First-principles data

At the r2SCAN level, a V_Nb⁰ center in trigonal Nb₂CN in P3̄m1 (36-atom cell, chemical potentials of the pure elements) (remark: doubtful: it includes the strain energy of another functional's geometry) shows a formation energy E_f of 3.56 eV.
According to PBE, a neutral Ta-on-Ru antisite in TiTaRu2 in P4/mmm (32-atom cell, from the pure elements) has a formation energy E_f of 0.34 eV.
At the LDA level, the (010) surface of Ge2STe in Cm (8.0 Å film) (remark: doubtful: it includes the strain energy of another functional's geometry) shows a specific surface energy of 0.45 J/m2.
According to PBE+D3(BJ), tetragonal cesium cadmium fluoride (Cs₂CdF₄) in I4/mmm has a ΔH_f of -2.76 eV per atom.
According to PBEsol, a (100) film of SnGeSiN₄ (~14 Å thick, indexed on the ordered crystal's axes, outermost Sn replaced by Hf) has a mean nearest-neighbor separation of 1.807 Å, a thickness between the outermost atoms of 12.70 Å and a nearest-neighbor distance between a substituted site and the rest of the film of 1.956 Å.
According to PBE+D3, the (112̄0) surface of trigonal gallium aluminum antimonide (GaAl₂Sb₃) in P3m1 (8.8 Å thick film) has a computed smallest direct gap of 1.165 eV.
According to PBEsol, monoclinic niobium titanium oxide (NbTi₃O₈) in C2/m (remark: doubtful) has a near-Fermi-level density of states (DOS, window half-width ≈ 0.4 eV) of 0.353 states/eV per atom.
At the PBEsol level, Zn substituting for Ga in Ga2Al5As7 in P1 (1 in 4) shows a unit-cell parameter a of 5.662 Å, a lattice constant b of 6.949 Å, a lattice constant c of 8.980 Å, a ⟨d_NN⟩ (dopant site, 4-fold coordination) of 2.437 Å and a per-atom volume change ΔV/V_0 of -0.217 %.
According to PBE, cubic sodium scandium mercury antimonide (NaSc₃HgSb₄) in P4̄3m has a ΔH_f of -0.30 eV per atom.
At the HSE06 level, tetragonal ordered Mg₀.₅Zn₀.₅O in P4/mmm (remark: doubtful: it includes the strain energy of another functional's geometry) shows an energy of mixing ΔE_mix (reference states: ZnO and MgO, both in space group Fm3̄m) of -3.030 meV atom⁻¹.
At the PBEsol+D3 level, the (010) surface of LiBC5 in Amm2 (11.5 Å film) shows an IP of 5.06 eV.
According to SevenNet-l3i5 (machine-learned potential), orthorhombic iron cobalt telluride (FeCoTe₂) in Imm2 has a softest optical mode frequency at q = 0 (negative if unstable) of -51.12 cm-1.